Computed values

## SrMnIrO6 in P312
r2SCAN+SOC results
magnetic anisotropy constant: 22.9 MJ/m³
magnetic anisotropy energy: 8.6 meV per magnetic atom

## cubic VCoRuAl in F-43m
r2SCAN+SOC results
magnetic anisotropy constant: -0.061 MJ/m³
magnetic anisotropy energy: -0.019 meV per magnetic atom

## orthorhombic Na2FeO4 in Cmcm
r2SCAN+SOC results
magnetic anisotropy constant: 0.0019 MJ/m³
magnetic anisotropy energy: 0.0011 meV per magnetic atom

## orthorhombic VCoNi2 in Amm2
r2SCAN+SOC results
magnetic anisotropy constant: 0.032 MJ/m³
magnetic anisotropy energy: 0.0057 meV per magnetic atom

## monoclinic BaCrSe2F in P2_1/m
r2SCAN+SOC results
magnetic anisotropy constant: 0.019 MJ/m³
magnetic anisotropy energy: 0.014 meV per magnetic atom

## LaFe5Al7 in Imm2
r2SCAN+SOC results
magnetic anisotropy constant: 0.20 MJ/m³
magnetic anisotropy energy: 0.050 meV per magnetic atom
magnetic anisotropy field: 0.77 T
magnetic hardness parameter: 0.76
bound on the energy product: 90 kJ/m³

## tetragonal MnPt6Au in P4/mmm
r2SCAN+SOC results
magnetic anisotropy constant: -0.91 MJ/m³
magnetic anisotropy energy: -0.70 meV per magnetic atom

## orthorhombic Ti5FeCo6 in Immm
r2SCAN+SOC results
magnetic anisotropy constant: 0.0017 MJ/m³

## Li5CrBr8 in Cmmm
r2SCAN+SOC results
magnetic anisotropy constant: 0.0087 MJ/m³
magnetic anisotropy energy: 0.018 meV per magnetic atom

## BaFeCoAs2 in I-4m2
r2SCAN+SOC results
magnetic anisotropy constant: 0.49 MJ/m³
magnetic anisotropy energy: 0.16 meV per magnetic atom

## tetragonal CaFe2As2 in I4/mmm
r2SCAN+SOC results
magnetic anisotropy constant: 0.34 MJ/m³
magnetic anisotropy energy: 0.098 meV per magnetic atom

## tetragonal La2MnAuN in P4/mmm
r2SCAN+SOC results
magnetic anisotropy constant: 0.51 MJ/m³
magnetic anisotropy energy: 0.34 meV per magnetic atom

## tetragonal PdPt in I4_1/amd
r2SCAN+SOC results
magnetic anisotropy constant: -4.43 MJ/m³
magnetic anisotropy energy: -0.42 meV per magnetic atom

## hexagonal Ti6MnGe2 in P-62m
r2SCAN+SOC results
magnetic anisotropy constant: -0.029 MJ/m³
magnetic anisotropy energy: -0.026 meV per magnetic atom

## Co2Ni3 in I4/mmm
r2SCAN+SOC results
magnetic anisotropy constant: 1.28 MJ/m³
magnetic anisotropy energy: 0.085 meV per magnetic atom
magnetic anisotropy field: 2.5 T
magnetic hardness parameter: 1.00
bound on the energy product: 323 kJ/m³
measured: Co0.4Ni0.6 (alloy, Fm-3m): magnetic anisotropy constant -0.0074 MJ/m³ (293 K, K1; composition in %)

## tetragonal SrFeCuAs2 in I-4m2
r2SCAN+SOC results
magnetic anisotropy constant: 0.041 MJ/m³
magnetic anisotropy energy: 0.025 meV per magnetic atom

## NiCrTe3 in R-3
r2SCAN+SOC results
magnetic anisotropy constant: 1.99 MJ/m³
magnetic anisotropy energy: 0.74 meV per magnetic atom
magnetic anisotropy field: 12 T
magnetic hardness parameter: 3.95
bound on the energy product: 32 kJ/m³

## tetragonal Fe2TiSn in P4/mmm
r2SCAN+SOC results
magnetic anisotropy constant: -0.047 MJ/m³
magnetic anisotropy energy: -0.0090 meV per magnetic atom

## FePd9Te2 in P4/mmm
r2SCAN+SOC results
magnetic anisotropy constant: -0.20 MJ/m³
magnetic anisotropy energy: -0.24 meV per magnetic atom

## triclinic Ni7Pt2Cu in P-1
r2SCAN+SOC results
magnetic anisotropy constant: 5.62 MJ/m³
magnetic anisotropy energy: 0.59 meV per magnetic atom
magnetic anisotropy field: 24 T
magnetic hardness parameter: 4.52
bound on the energy product: 69 kJ/m³

## rhombohedral Zr2FeZn3 in R-3m
r2SCAN+SOC results
magnetic anisotropy constant: -0.12 MJ/m³
magnetic anisotropy energy: -0.072 meV per magnetic atom

## LaFe3Si2 in P63/mmc
r2SCAN+SOC results
magnetic anisotropy constant: -0.54 MJ/m³
magnetic anisotropy energy: -0.11 meV per magnetic atom

## Tl2Cr3S6 in C2/m
r2SCAN+SOC results
magnetic anisotropy constant: 0.0077 MJ/m³
magnetic anisotropy energy: 0.0037 meV per magnetic atom

## orthorhombic CrRh2Cu in Pmmm
r2SCAN+SOC results
magnetic anisotropy constant: 0.57 MJ/m³
magnetic anisotropy energy: 0.19 meV per magnetic atom

## monoclinic K2MnRh2S6 in C2/m
r2SCAN+SOC results
magnetic anisotropy constant: 0.0057 MJ/m³
magnetic anisotropy energy: 0.0084 meV per magnetic atom

## trigonal GdMg2MnH8 in P-3m1
r2SCAN+SOC results
magnetic anisotropy constant: -1.52 MJ/m³
magnetic anisotropy energy: -0.98 meV per magnetic atom

## NiPd3 in Pnnm
r2SCAN+SOC results
magnetic anisotropy constant: 0.43 MJ/m³
magnetic anisotropy energy: 0.15 meV per magnetic atom
magnetic anisotropy field: 2.6 T
magnetic hardness parameter: 1.78
bound on the energy product: 34 kJ/m³

## cubic Cr4RhPd in F-43m
r2SCAN+SOC results
magnetic anisotropy constant: 0.65 MJ/m³
magnetic anisotropy energy: 0.082 meV per magnetic atom

## Na2InMoF8 in Cmmm
r2SCAN+SOC results
magnetic anisotropy constant: 0.61 MJ/m³
magnetic anisotropy energy: 0.64 meV per magnetic atom
magnetic anisotropy field: 7.4 T
magnetic hardness parameter: 4.24
bound on the energy product: 8 kJ/m³

## Cr2Pt9Ag in P4/mmm
r2SCAN+SOC results
magnetic anisotropy constant: -0.22 MJ/m³
magnetic anisotropy energy: -0.12 meV per magnetic atom

## ZnMnScS4 in Imma
r2SCAN+SOC results
magnetic anisotropy constant: 0.069 MJ/m³
magnetic anisotropy energy: 0.059 meV per magnetic atom
magnetic anisotropy field: 0.51 T
magnetic hardness parameter: 0.86
bound on the energy product: 23 kJ/m³

## orthorhombic NiPt3 in Cmmm
r2SCAN+SOC results
magnetic anisotropy constant: 1.23 MJ/m³
magnetic anisotropy energy: 0.44 meV per magnetic atom
magnetic anisotropy field: 9.2 T
magnetic hardness parameter: 3.69
bound on the energy product: 23 kJ/m³